DFT results

compound	system	functional	remark	Be 1s binding energy minus that of beryllium substituting for boron in charge state -1 [eV]
c-boron nitride	sulfur dopant on a nitrogen site next to a beryllium dopant on a boron site (S_{N}–Be_{B}), charge 0, atom: Be with 3 N at 1.61 Å and 1 S at 1.85 Å, part of the defect	HSE06 ΔSCF on r²SCAN geometries	such values missed their lab check, which had only other elements	0.83